First-principles data

RPBE//r2SCAN+rVV10 predicts that gaseous InF(C2H5)2 (remark: only r2SCAN+rVV10 has a lab check's verdict) has a dimerisation energy (per dimer, negative if bound) of -1.24 eV.
HSE06 predicts that a silicon vacancy defect in 3C-SiC (space group F-43m) (3C polytype, charge +1, spin 1/2, about C2v symmetry, nucleus: C with 4 Si at 1.89 to 1.90 Å, 5.43 Å from the atom with the most spin, mean of 4 alike) (remark: a lower, rearranged state exists; the state is in doubt; may be spin-contaminated) has a principal ¹³C hyperfine value (smallest in size) of -7.32 MHz, a principal ¹³C hyperfine value (middle in size) of -7.83 MHz, a principal ¹³C hyperfine value (largest in size) of -12.0 MHz and a core-polarization part of the isotropic ¹³C hyperfine coupling of 1.04 MHz.
HSE06 on r2SCAN geometries gives a Zn atom (with a share of the trapped electrons; neighbours O at 1.91, 1.94 and 2.07 Å; nearest metal In at 2.66 Å; 1.99 Å from the defect) at an O vacancy holding one H (charge -1; as H on metal; the missing O was bonded to 1 In and 3 Zn; nearest metals In at 1.6 Å, In at 1.8 Å, Zn at 2.0 Å, Zn at 3.6 Å and In at 3.9 Å) in InGaZnO4 quenched into the amorphous state at 270 K ps⁻¹ (remark: such values missed their lab check; a learned potential made the glass; metals trap two of the electrons, and in HSE06 such forms are almost never as stable as charge +1; includes a lasting rearrangement of the glass; the sign means little, as η is near 1) a quadrupole coupling C_Q of ⁶⁷Zn of -16.2 MHz and a field-gradient asymmetry η of 0.95.
LAK ΔSCF on r2SCAN geometries predicts that an O atom (neighbours Zn at 1.99 Å (which has 4 O), In at 2.20 Å (5 O), In at 2.21 Å (6 O), In at 2.28 Å (6 O)) in amorphous In-Ga-Zn-O (In:Ga:Zn = 4:2:3) (undefected host, quenched structure no. 4) (remark: not checked against measurements; a learned potential made the glass) has a core-level O 1s binding-energy shift (relative to its element's mean in the defect-free film) of -0.44 eV.